Computed values

| Crystal | Space group | System | Functional | Remark | Result |
|---|---|---|---|---|---|
| dangling bond on oxygen bridging two hafnium atoms, with hydrogen introduced, near the interface of an amorphous HfO₂ film on a single layer of WSe₂ | - | 1.6 Å into the amorphous HfO2 from interface 1 | HISS | one site in one model; a lower structure may be missing; not checked against measurements | passivation reaction energy (negative if exothermic) exchanging atoms with H2 molecules (Fermi level at mid-gap of monolayer WSe2) -1.16 eV |
| Si (silicon) | No. 227 | ordered substitutional alloy with Mg occupying 1/16 of the Si sites, neutral Si15Mg cell of symmetry F-43m, in tension along [111], other stresses relaxed | r2SCAN meta-GGA | - | relative change in volume ΔV/V_0 under 1% tensile strain 0.4 %; relative change in volume ΔV/V_0 under 2.5% tensile strain 0.9 %; relative change in volume ΔV/V_0 under 5% tensile strain 1.9 %; relative change in volume ΔV/V_0 under 7.5% tensile strain 3.2 %; relative change in volume ΔV/V_0 under 10% tensile strain 4.8 %; relative change in volume ΔV/V_0 under 12.5% tensile strain 6.5 % |
| aqueous oxidation of the Ge-Ge bond of GeH3-GeH3 (a cluster model of germanium) by HO2⁻ | - | 3 further explicit waters, etchant at 1 mol/L, one-step oxidation | ωB97M-V/SMD//B3LYP-D4 | this method missed its lab check; probably too high, as this functional overestimates saddles with a long O-O bond; ωB97M-V's barriers for Ge and SiGe are far above those from measured etch rates | activation free energy at 25 °C (largest rise from the reactants or any earlier minimum) 122.6 kJ mol⁻¹; lg(k/s⁻¹) per bond from Eyring theory at 25 °C and c(etchant) = 1 mol/L -8.7; log_10 of the second-order transition-state theory rate constant per bond in M⁻¹ s⁻¹ (25 °C, dilute limit) -8.7 |
| H₂S adsorption complex on O-terminated TiN(111), with the O overlayer continuing the N sublattice at 1 ML and one third of its atoms bonded to H | - | coverage 1.08 per nm², intact | vdW-DF2 | not checked against measurements; an idealized termination | ΔE_ads (negative means binding) -0.42 eV |
| amorphous In-Ga-Zn-O (In:Ga:Zn = 1:1:2) | - | Ga atom (bonded to 4 O; 3.97 Å from the defect) at an O vacancy (charge +2; the missing O was bonded to 2 In and 2 Zn; nearest metals Zn at 1.7 Å, In at 2.6 Å, Ga at 3.0 Å, Zn at 3.1 Å and Zn at 3.2 Å) | r2SCAN meta-GGA | not checked against measurements; a learned potential made the glass; includes a lasting rearrangement of the glass; without the cell's charged background, about 0.2 eV higher per unit of positive charge; with the core hole its sign may differ | Ga 1s BE shift (initial state only) vs. mean Ga BE of the defect-free film 0.19 eV; initial-state Ga 1s core-level binding energy shift relative to the same atom in the defect-free structure 0.09 eV |
| single Ir atom on free-standing monolayer 1H-WSe₂ with one Se of the top layer substituted by O | - | - | r2SCAN+rVV10 | this method missed its lab check; the saddle is unconfirmed | ΔE_TS for atom permeation, referenced to the gas-phase atom -0.99 eV; relative energy of the pass-through transition state (zero: Ir atom in its bulk) 6.59 eV; transition-state energy for passing through the sheet, relative to an adatom on the pristine sheet 1.56 eV |
| gallium-doped wurtzite Al₀.₇₅Sc₀.₂₅N (8.33% of cation sites) | - | (0001) film at -3% biaxial strain, one quasi-random Al32Sc12Ga4N48 cell, single domain | DFT (PBEsol) | not checked against measurements | elastic modulus C11 339 GPa; elastic modulus C12 169 GPa; elastic modulus C13 133 GPa; elastic modulus C33 312 GPa; elastic modulus C44 75 GPa |
| non-crystalline Al₂O₃ with 7.2 surface OH groups per square nanometer | - | reaction O-H* + MoOCl4 → O-MoOCl3* + HCl at a full inhibitor layer of bis(dimethylamino)dimethylsilane (bound by SiMe2(NMe2)2 + H* → SiC4H12N* + C2H7N; 1.8 per nm²), less one molecule per cell,, 1.11 nm² cell, gas at 10 Pa | transition-state theory on HSE06-D3(BJ)//r2SCAN+rVV10 | not checked against measurements; one patch of a glass that a learned potential made; the slab has a lower form; with estimated vibrations | Arrhenius E_a of the reaction from the adsorbed state at 400 °C 0.29 eV; log10 of the forward rate constant from the adsorbed state (s⁻¹) at 400 °C 11.0; log10 of the reaction probability per surface collision at 400 °C 0.0 |
| the aqueous cleavage of the Si-H bond of SiH(SiH3)2-H (a cluster model of silicon) by water (helped by HF) | - | 3 further explicit waters, etchant at 1 mol/L, an alternative to the lowest path found, direct path with no adduct | DLPNO-CCSD(T)/CBS//B3LYP-D4 plus ωB97M-V/SMD solvation | this method missed its lab check | activation free energy at 25 °C (largest rise from the reactants or any earlier minimum) 153.3 kJ mol⁻¹ |
| hydroxylated α-quartz SiO₂(0001) with 9.7 geminal silanols per nm², after adsorption of 4.2 HCl per nm² | - | 1.44 nm² cell | r2SCAN+rVV10 | - | ⟨q_Bader⟩ before modification, lifted surface O bonded to 2 added H -1.47 e; mean net Bader charge after modification, lifted surface O atoms bonded to 2 added H atoms -1.21 e |
| amorphous InGaZnO4 (cooled at 3 K/ps) | - | O atom (bonded to 2 In, 1 Ga and 1 Zn; 2.95 Å from the defect) at interstitial H (charge +1; as a hydroxyl; nearest metals Ga at 2.5 Å, Zn at 2.7 Å, Zn at 2.7 Å, In at 2.8 Å and Zn at 2.8 Å) | r2SCAN meta-GGA | such values missed their lab check; a learned potential made the glass | ¹⁷O quadrupolar coupling constant C_Q 4.22 MHz; η_Q 0.37 |
| amorphous SiO2 on monolayer MoS2 | - | mean line of the regular S atoms inside the monolayer MoS2 in a stack | HSE06 ΔSCF on HSE06+D3(BJ) geometries | one small model of the interface | core-level S 2p3/2 binding energy (from the valence band maximum of monolayer MoS2, calibrated to one measured line) 160.83 eV |